First-principles data

Calculations on Sc₆Ru₄FeCo (P4/mmm) with PBEsol yield a net magnetization of 0.12 μ_B/atom.